Ga3AlP4 [Amm2] was studied in GGA-PBEsol, where its longest distance from Al to its first shell of neighbours equals 2.361 Å. Within GGA-PBE, Sc2InAl3N6 [Amm2] (remark: doubtful) is found to have a longest distance from Al to its first shell of neighbours of 2.252 Å.